DFT results

formula, space group, case, measured, functional, remark, heat of formation [eV/atom]
WCo3, Pmmn, -, -, MACE-MPA-0 (machine-learned potential), -, -0.05
BaIrCu, C2/m, -, -, MS1, doubtful: it includes the strain energy of another functional's geometry, -0.02
Hf4NbC2N3, I4mm, -, -, r2SCAN meta-GGA, -, -1.52
La2Pd2Pt2AgGa3, I212121, -, -, r2SCAN meta-GGA, doubtful: it includes the strain energy of another functional's geometry, -0.87
Mg2PdAu6, C2/m, -, -, vdW-DF3-opt1, doubtful: it includes the strain energy of another functional's geometry, -0.40
Mg2GaAlIn2O8, Cm, -, -, MACE-MPA-0 (machine-learned potential), -, -2.30
WPt3Cu2, P4/mmm, -, -, DFT (PBEsol), -, -0.22
Pb3O4, P2_1/c, -, "Pb3O4 (tetragonal, P42/mbc): formation enthalpy = -1.088 eV/atom (298 K)", r2SCAN+rVV10, -, -1.18
ZrTiGe2O8, I-4, -, -, HSE06 hybrid DFT, -, -2.47
MnAlSi, Pnma, -, -, PET-OMat-S (machine-learned potential), -, -0.39
W2Mo3S9Se, Cm, "nanosheet, 1 layer", -, r2SCAN meta-GGA, doubtful: it includes the strain energy of another functional's geometry, -0.92
Cd5HgS2Se4, P3, -, -, SevenNet-0 (machine-learned potential), -, -0.55
PtPd3Te4Se4, Cm, -, -, DFT-LDA, doubtful: it includes the strain energy of another functional's geometry, -0.37
Ta5V4Mo, Cm, -, -, MACE-MPA-0 (machine-learned potential), -, -0.01
SrAu2Sn2, P2_1/m, -, -, MACE-MPA-0 (machine-learned potential), -, -0.57
Ti4W4Co4Ni3Pt, Immm, -, -, r2SCAN meta-GGA, -, -0.07
Zn4P2BrCl, I-4, -, -, PBEsol+D3(BJ), -, -0.45
Ti3Cu2O, P4_132, -, -, HSE06 hybrid DFT, doubtful: it includes the strain energy of another functional's geometry, -0.90
NbTi2Sn2S10, C2/m, -, -, r2SCAN+D3(BJ), -, -1.07
Zr2PtGe2, C2/m, -, -, vdW-DF-cx, doubtful: it includes the strain energy of another functional's geometry, -0.90
Ti2Te3, C2/m, -, -, HSE06 hybrid DFT, doubtful: it includes the strain energy of another functional's geometry, -0.80
Hf3SiC, Cmcm, -, -, r2SCAN+SOC, doubtful: it includes the strain energy of another functional's geometry, -0.89
KNaLi4Ag2I8, Cm, -, -, HSE06 hybrid DFT, -, -1.20
V2CrB6, P6/mmm, -, -, DFT (PBEsol), -, -0.66
Ca2ZnNAs, P4/mmm, -, -, PET-OMAD-S (machine-learned potential), -, -0.87
RhNiSi4, R-3m, -, -, HSE06 hybrid DFT, doubtful: it includes the strain energy of another functional's geometry, -0.50
Sc4C3, I-43d, -, -, r2SCAN+SOC, doubtful: it includes the strain energy of another functional's geometry, -0.71
TiTa2Nb2C4, Cm, -, -, HSE06 hybrid DFT, doubtful: it includes the strain energy of another functional's geometry, -0.82
CaGa2B2O7, R-3c, -, -, MACE-MPA-0 (machine-learned potential), -, -2.53
Cs4SnPb3Br12, I4/m, -, -, TPSS, doubtful: it includes the strain energy of another functional's geometry, -1.39
ordered Ta0.75Nb0.25S2, R3m, -, -, PET-OMat-S (machine-learned potential), doubtful: it includes the strain energy of another functional's geometry, -1.04
Mg4SnGeO8, F-43m, -, -, DFT (PBEsol), -, -2.39